Within r²SCAN, a Ga atom (bonded to 4 O; 3.45 Å from the defect) at interstitial H (charge -1; as a hydroxyl; nearest metals Zn at 2.4 Å, Zn at 2.5 Å, Ga at 2.5 Å, Zn at 2.8 Å and In at 3.1 Å) in amorphous In-Ga-Zn-O (In:Ga:Zn = 1:3:2) (remark: such values missed their lab check; a learned potential made the glass; metals trap two of the electrons, and in HSE06 such forms are almost never as stable as charge +1; includes a lasting rearrangement of the glass) is found to have a quadrupole coupling C_Q of ⁷¹Ga of -20.8 MHz and a field-gradient asymmetry η of 0.62. Within r2SCAN with semicore states, a Ga atom (bonded to 4 O at 1.85 to 1.88 Å) in low-density non-crystalline InGaZnO<sub>4</sub> (mass density 5.24 g/cm³) (melt-quench model no. 1, without defects) (remark: such values missed their lab check; a learned potential made the glass) is found to have a quadrupole coupling C_Q of ⁷¹Ga of 5.1 MHz. A Ga atom (bonded to 4 O; 3.90 Å from the defect) at interstitial H (charge -1; as H on metal; nearest metals Zn at 1.6 Å, Zn at 1.8 Å, Zn at 2.8 Å, Zn at 3.2 Å and Ga at 3.3 Å) in a-GaZnO (Ga:Zn = 1:2) was studied in r²SCAN (remark: such values missed their lab check; a learned potential made the glass; usually not the lowest form at this charge; includes a lasting rearrangement of the glass; the sign means little, as η is near 1), where its quadrupole coupling C_Q of ⁷¹Ga equals -15.2 MHz and its field-gradient asymmetry η equals 1. A Ga atom (bonded to 5 O; to 6 O without the defect; 2.05 Å from the defect) at an O vacancy holding one H (charge +1; as H on metal; the missing O was bonded to 3 In and 1 Ga; nearest metals Ga at 2.1 Å, In at 2.2 Å, In at 2.3 Å, In at 2.6 Å and Zn at 3.6 Å) in amorphous In-Ga-Zn-O (In:Ga:Zn = 3:2:1) was studied in r²SCAN (remark: such values missed their lab check; a learned potential made the glass), where its quadrupole coupling C_Q of ⁷¹Ga equals 11.1 MHz and its field-gradient asymmetry η equals 0.24.